Simulation summary

a-Ga-Zn-O (cation ratio Ga:Zn = 1:1), O atom (neighbours Ga at 1.83 Å (which has 4 O), Zn at 1.92 Å (3 O), Zn at 1.92 Å (4 O); 2.86 Å from the defect) at an O vacancy (charge 0; the missing O was bonded to 1 Ga and 2 Zn; nearest metals Ga at 1.5 Å, Zn at 1.6 Å, Zn at 1.7 Å, Zn at 3.5 Å and Zn at 3.6 Å)
functional: r²SCAN
remark: not checked against measurements; a learned potential made the glass; with the core hole its sign may differ
O 1s BE shift (initial state only) vs. mean O BE of the defect-free film: -0.18 eV
defect-induced initial-state shift in the O 1s binding energy of the same atom: 0.21 eV